## Zn2In2Ga (P4/mbm, No. 127)
DFT-r2SCAN results
imaginary part of the interband dielectric function at 3 eV: 4.7
imaginary part of the interband dielectric function at 5 eV: 1.1

## Y2VMoSi2C (Cm)
DFT-r2SCAN results
imaginary part of the interband dielectric function at 0.5 eV: 34
imaginary part of the interband dielectric function at 0.75 eV: 30
imaginary part of the interband dielectric function at 1 eV: 24
imaginary part of the interband dielectric function at 1.25 eV: 24
imaginary part of the interband dielectric function at 1.5 eV: 21
imaginary part of the interband dielectric function at 2 eV: 21

## Pt2MnGa (P4/mmm, No. 123)
DFT-r2SCAN results
imaginary part of the interband dielectric function at 3 eV: 16
imaginary part of the interband dielectric function at 5 eV: 7.9

## ZrRhPdAu (Pmmm, No. 47)
DFT-r2SCAN results
imaginary part of the interband dielectric function at 0.5 eV: 4.5
imaginary part of the interband dielectric function at 0.75 eV: 7.5
imaginary part of the interband dielectric function at 1 eV: 13
imaginary part of the interband dielectric function at 1.25 eV: 18
imaginary part of the interband dielectric function at 1.5 eV: 23
imaginary part of the interband dielectric function at 2 eV: 43

## V2Fe3Rh3 (Pmmm, No. 47)
DFT-r2SCAN results
imaginary part of the interband dielectric function at 3 eV: 23
imaginary part of the interband dielectric function at 5 eV: 7.4

## Rh4Zn3Ge (R-3m, No. 166)
DFT-r2SCAN results
imaginary part of the interband dielectric function at 3 eV: 12
imaginary part of the interband dielectric function at 5 eV: 4.5

## SrLaIr2Ge4 (Amm2, No. 38)
DFT-r2SCAN results
imaginary part of the interband dielectric function at 0.5 eV: 47
imaginary part of the interband dielectric function at 0.75 eV: 33
imaginary part of the interband dielectric function at 1 eV: 26
imaginary part of the interband dielectric function at 1.25 eV: 23
imaginary part of the interband dielectric function at 1.5 eV: 18
imaginary part of the interband dielectric function at 2 eV: 14

## HfZrRh2 (Cmcm, No. 63)
DFT-r2SCAN results
imaginary part of the interband dielectric function at 0.5 eV: 44
imaginary part of the interband dielectric function at 0.75 eV: 40
imaginary part of the interband dielectric function at 1 eV: 35
imaginary part of the interband dielectric function at 1.25 eV: 31
imaginary part of the interband dielectric function at 1.5 eV: 28
imaginary part of the interband dielectric function at 2 eV: 19

## LaZn7Al5 (Imm2)
DFT-r2SCAN results
imaginary part of the interband dielectric function at 3 eV: 15
imaginary part of the interband dielectric function at 5 eV: 4.3

## CoPt2Se6 (C2/m, No. 12)
r2SCAN+rVV10 results
imaginary part of the interband dielectric function at 3 eV: 15
imaginary part of the interband dielectric function at 5 eV: 4.4

## Zr6MoZn5 (Cmmm)
DFT-r2SCAN results
imaginary part of the interband dielectric function at 3 eV: 21
imaginary part of the interband dielectric function at 5 eV: 8.0

## Zr2CuSb (P2_1/m, No. 11)
DFT-r2SCAN results
imaginary part of the interband dielectric function at 0.5 eV: 40
imaginary part of the interband dielectric function at 0.75 eV: 28
imaginary part of the interband dielectric function at 1 eV: 19
imaginary part of the interband dielectric function at 1.25 eV: 16
imaginary part of the interband dielectric function at 1.5 eV: 13
imaginary part of the interband dielectric function at 2 eV: 16